DFT results

| compound | symmetry | system | theory | Seebeck coefficient at 300 K (doping 1e+18 per cm³) [μV/K] | Seebeck coefficient at 300 K (doping 1e+19 per cm³) [μV/K] | Seebeck coefficient at 300 K (doping 1e+20 per cm³) [μV/K] | Seebeck coefficient at 300 K (doping 1e+21 per cm³) [μV/K] |
|---|---|---|---|---|---|---|---|
| half-Heusler TiPdSn | F-43m | holes | HSE06+SOC | 640 | 442 | 249 | 89 |